Calculated properties

## α-quartz silicon dioxide, carbon–tin defect pair (C_Si–Sn_Si), charge +1, spin 1/2, about C1 symmetry, nucleus: O with 1 Si at 1.67 Å, with the most spin
HSE results
¹⁷O hyperfine coupling (Axx + Ayy + Azz)/3: -40.2 MHz
anisotropic ¹⁷O hyperfine coupling constant b (A∥ = a + 2b): -135 MHz
¹⁷O quadrupole coupling constant: -15.8 MHz
η_EFG: 0.50
Voronoi spin population of the atom: 0.930 electrons
spin-up minus spin-down s occupation in the atom's PAW sphere: 0.012 electrons

## rutile stannic oxide, nitrogen at the oxygen position (N_O), charge 0, spin 1/2, about C2v symmetry, nucleus: O with 3 Sn at 2.06 to 2.07 Å, 2.93 Å from the atom with the most spin, mean of 4 alike, the lower in isotropic coupling's size of 2 such
PBEsol on HSE06 geometries results
¹⁷O hyperfine coupling (Axx + Ayy + Azz)/3: 0.17 MHz
anisotropic ¹⁷O hyperfine coupling constant b (A∥ = a + 2b): -2.58 MHz
¹⁷O quadrupole coupling constant: 6.27 MHz
Voronoi spin population of the atom: 0.013 electrons

## HZO in #7, vacancy on the zirconium sublattice (V_Zr), polar orthorhombic phase, Hf and Zr in alternate (001) planes, charge -3, spin 1/2, about C1 symmetry, nucleus: O with 1 Hf at 2.12 Å, 1 Zr at 2.13 Å and 1 O at 2.20 Å, with the most spin
DD-PBE0 on HSE06 geometries results
remark: this charge is never the stable one
¹⁷O hyperfine coupling (Axx + Ayy + Azz)/3: -41.3 MHz
anisotropic ¹⁷O hyperfine coupling constant b (A∥ = a + 2b): -121 MHz
¹⁷O quadrupole coupling constant: -13.3 MHz
Voronoi spin population of the atom: 0.798 electrons

## aluminum nitride, oxygen–vacancy defect pair (O_N–V_Al), charge +1, spin 3/2, about Cs symmetry, nucleus: O with 3 Al at 1.83 to 1.84 Å, part of the defect, 3.49 Å from the atom with the most spin
r²SCAN on HSE06 geometries results
remark: a state with opposed spins is lower; the ground state is unsure; in a test radical the isotropic part was over 25% off the all-electron value
¹⁷O hyperfine coupling (Axx + Ayy + Azz)/3: -1.28 MHz
anisotropic ¹⁷O hyperfine coupling constant b (A∥ = a + 2b): -0.91 MHz

## monoclinic hafnia in #14, chromium at the hafnium position (Cr_Hf), charge -2, spin 2, about C1 symmetry, nucleus: O with 2 Hf at 1.99 to 2.07 Å and 1 Cr at 2.00 Å, 2.0 Å from the atom with the most spin
HSE results
¹⁷O hyperfine coupling (Axx + Ayy + Azz)/3: 2.94 MHz
anisotropic ¹⁷O hyperfine coupling constant b (A∥ = a + 2b): 0.28 MHz
Voronoi spin population of the atom: 0.030 electrons
spin-up minus spin-down s occupation in the atom's PAW sphere: -0.002 electrons
p-projected spin magnetization within the atom's PAW sphere: -0.006 electrons

## sapphire (aluminum oxide), iron at the aluminum position (Fe_Al), charge -2, spin 3/2, about C3 symmetry, nucleus: O with 4 Al at 1.85 to 1.97 Å, 3.23 Å from the atom with the most spin, mean of 3 alike
PBEsol on HSE06 geometries results
¹⁷O hyperfine coupling (Axx + Ayy + Azz)/3: -0.01 MHz
anisotropic ¹⁷O hyperfine coupling constant b (A∥ = a + 2b): -0.39 MHz
¹⁷O quadrupole coupling constant: 2.17 MHz
Voronoi spin population of the atom: 0.004 electrons

## monoclinic zirconium dioxide, titanium at the zirconium position (Ti_Zr), charge -2, spin 1, about C1 symmetry, nucleus: O with 3 Zr at 2.10 to 2.22 Å and 1 Ti at 2.25 Å, 2.25 Å from the atom with the most spin
HSE results
¹⁷O hyperfine coupling (Axx + Ayy + Azz)/3: 1.50 MHz
anisotropic ¹⁷O hyperfine coupling constant b (A∥ = a + 2b): -1.30 MHz
¹⁷O quadrupole coupling constant: 0.36 MHz
η_EFG: 0.29
Voronoi spin population of the atom: 0.039 electrons
p-projected spin magnetization within the atom's PAW sphere: 0.002 electrons

## tetragonal SrTiO3 in I4/mcm, vacancy of O next to a vacancy of Ti, charge -1, spin 1/2, on the O site with 4 Sr and 2 Ti at a mean 2.49 Å, about C1 symmetry, nucleus: O with 2 Ti at 1.88 to 2.08 Å and 2 Sr at 2.74 to 2.75 Å, 2.32 Å from the atom with the most spin
HSE results
remark: this charge is never the stable one; some of the distortion may be the host's own
¹⁷O hyperfine coupling (Axx + Ayy + Azz)/3: -45.7 MHz
anisotropic ¹⁷O hyperfine coupling constant b (A∥ = a + 2b): -39.4 MHz
¹⁷O quadrupole coupling constant: -3.13 MHz
η_EFG: 0.43
Voronoi spin population of the atom: 0.239 electrons
spin-up minus spin-down s occupation in the atom's PAW sphere: 0.007 electrons